{"compound": "Na2BaMo2O8", "space_group": "C2/c", "method": "r2SCAN", "formation energy [eV/atom]": -2.44}
{"compound": "La₃Ge₆N₁₁", "space_group": "P4bm, No. 100", "method": "HSE06", "calculated smallest direct band-gap energy Eg,dir [eV]": 4.28}
{"compound": "IrGeAs", "space_group": "Pmn2₁, No. 31", "system": "temperature: 300", "method": "Boltzmann equation in PET-MAD, on a structure that the potential relaxed and DFT didn't", "mean lattice thermal conductivity κL at 300 K (BTE, machine learning potential) [W/m·K]": 17.06, "highest principal lattice thermal conductivity at 300 K from the Peierls–Boltzmann equation with a machine-learned force field [W/m·K]": 19.73, "phonon thermal conductivity κph in the direction where it is lowest, from the Boltzmann equation with an ML potential at 300 K [W/m·K]": 15.54, "κph anisotropy ratio (max/min, 300 K, MLFF + BTE)": 1.27, "Tr(κL)/3 of the isotope-pure crystal at 300 K from the phonon Boltzmann equation with an ML interatomic potential [W/m·K]": 17.51, "MLIP-BTE average phonon linewidth normalized by frequency at 300 K [%]": 0.54}
{"compound": "Mg₃PN", "space_group": "R-3, No. 148", "method": "HSE06+D3", "V/N [Å³ per atom]": 15.2}